half-Heusler ZrCoSb [F-43m], (110) surface, 8.6 Å film by r²SCAN -> computed band gap 0.18 eV